First-principles data

[r²SCAN] LiCo2Si (space group Fm-3m): formation energy from the elements = -0.29 eV atom⁻¹
[Meep, on r2SCAN with the gap of HSE06] Sr2La3Nb3O14 (space group P2_1): polarization extinction ratio (PER) of the wire grid at 193 nm = 49.2 dB, pass-axis transmittance of the wire grid at 193 nm = 28 %
[r²SCAN] Ca2TaNbO4F2 (space group Ima2): volume per atom = 12.7 Å³ per atom
[r²SCAN] Mn4SbTe4 (space group I-4): compression modulus = 25 GPa
[r²SCAN] FeCoPt2 (space group P4/mmm): net spin moment = 1.49 Bohr magnetons per atom
[MPB, on r2SCAN+rVV10 with the gap of HSE06] HfS3 (space group P21/m): minimum pitch between two waveguides at 1310 nm = 1155 nm
[HSE06] Cs3TlCu4Ge4Se12 (space group P4cc): net spin moment = 0.00 Bohr magnetons per atom
[r2SCAN, for one domain at 0 K] Zn2SiO4 (space group Pmn2_1): magnitude of d_33 along [001] = 7.6 pC/N
[r²SCAN] Be3MoN4 (space group P-43m): net spin moment = 0.00 Bohr magnetons per atom
[r2SCAN+rVV10] Hf10CuGa2Sb5 (space group Cm), (010) surface: surface energy σ = 1.43 J/m2
[r²SCAN] YBi6S4 (space group R-3m): volume per atom = 30.5 Å³ per atom
[r2SCANh] Zn2P2S (space group I-4m2) (remark: without LO-TO splitting): top zone-centre optical mode = 519 cm-1
[r2SCAN+rVV10] K2Ba4Zn5Sn29 (space group R3): density ρ = 5.66 g cm⁻³, atomisation energy per atom = 3.28 eV atom⁻¹
[G₀W₀@r2SCAN] Sc3IrO6 (space group R-3): theoretical E_g,dir − E_g (G0W0, no excitonic effects) = 0.00 eV
[r2SCAN, averaged at 300 K, over all directions] Ag2CdSiS4 (space group I-42m): average hole effective mass = 1.17 m0
[r²SCAN] CuAl4BSe8 (space group F-43m): density ρ = 4.90 g cm⁻³, energy relative to the most stable decomposition products = 156 meV/atom, atomisation energy per atom = 3.83 eV atom⁻¹
[r²SCAN] AcTiO3 (space group Pnma): volume per atom = 12.9 Å³ per atom
[rev-vdW-DF2] NH4MgF3 (space group P-4m2): density ρ = 2.41 g cm⁻³, energy relative to the most stable decomposition products = 1 meV/atom
[r2SCAN+U] MoO (space group P42/mmc), (101) surface: surface energy σ = 1.15 J/m2
[r²SCAN] Ni3Ga4Ge4 (space group P-43m): volume per atom = 15.7 Å³ per atom
[r²SCAN] HfMn2Co4Si (space group P4/mmm): formation energy from the elements = -0.37 eV atom⁻¹
[r²SCAN] Be2PoTe (space group I-42d), temperature: 300: highest principal lattice thermal conductivity (LTC) at 300 K from an r2SCAN phonon BTE calculation = 28.26 W/mK, mean κ_lat at 300 K with no phonon–isotope scattering (r2SCAN phonon BTE) = 32.73 W/mK, τ_4ph⁻¹/τ_tot⁻¹ for heat-carrying modes (r2SCAN-BTE, T = 300 K) = 7.0 %, phonon mean free path at 50% cumulative lattice thermal conductivity at 300 K (BTE, r2SCAN) = 166.7 nm, r2SCAN phonon thermal conductivity in the a direction at 300 K from Boltzmann transport theory = 28.26 W/mK, lattice contribution to the thermal conductivity along b at 300 K (Boltzmann transport, r2SCAN meta-GGA) = 28.26 W/mK
[AMSET (r2SCAN's bands fitted to HSE06's, with spin-orbit coupling)] beta-PtO2, temperature: 600, bands: hse06, carriers: electrons, doping: 21: fraction of electron scattering due to polar phonons in the pure crystal at 600 K = 28 %, inverse electron lifetime due to polar phonons in the impurity-free crystal at 600 K = 22.5 per ps, elec. conductivity at 600 K for n_e = 10²¹ cm⁻³ (AMSET) = 1958 S/cm, AMSET n-type Seebeck coefficient at 10²¹ cm⁻³ and 600 K = -231 μV/K
[r2SCAN+rVV10] Be3Te5 (space group P4_2/nnm): density ρ = 5.16 g cm⁻³, atomisation energy per atom = 3.32 eV atom⁻¹
[r²SCAN] BaNi2Ge2 (space group I4/mmm), (105) surface, no spin: workfunction = 2.88 eV
[HSE06] Zn2O(TeO3) (space group P2_13): volume per atom = 13.8 Å³ per atom
[HSE06] Zn4H2SCl4 (space group P3m1): net spin moment = 0.00 Bohr magnetons per atom
[strained cells' levels (r2SCAN, without spin-orbit coupling)] SrPt2As2 (space group Pbcn), temperature: 600, bands: hse06, carriers: electrons, doping: 19: electron deformation potential = 1.5 eV
[r²SCAN] HfZr2As2Te2 (space group R-3m): theoretical E_g = 0.00 eV
[r²SCAN] FeSn2GeS4 (space group P1): modulus of rigidity = 42 GPa, E-modulus = 104 GPa
[HSE06+D3] Cu2MgTe2 (space group P-3m1): theoretical E_g = 1.06 eV
[r2SCAN+rVV10] PdO2 (space group Pnma), (110) surface: surface energy σ = 1.11 J/m2